DFT results

Compound  Symmetry  System  Method  Remark  Step-induced dipole moment μ per edge repeat (μ > 0 lowers the work function) [D]
Co  P63/mmc  ledge along [-12-10] characteristic of vicinal planes tilted towards (0001) from the (10-11) face, (30-34) vicinal slab, no reconstruction, step height 1 layer, terrace width 14.5 Å, short first interlayer spacing on the terrace, lowest-energy step-edge termination (PBEsol), minimum coordination number 7 at Co  LDA on rescaled PBEsol geometries  such dipoles came out smaller than the few measured ones  0.132
W  Im-3m  [-111]-oriented step edge on the (211) face, no reconstruction, monolayer-high, from the (312) vicinal surface with 6.7 Å wide terraces  RPBE on rescaled PBEsol geometries  such dipoles came out smaller than the few measured ones  -0.049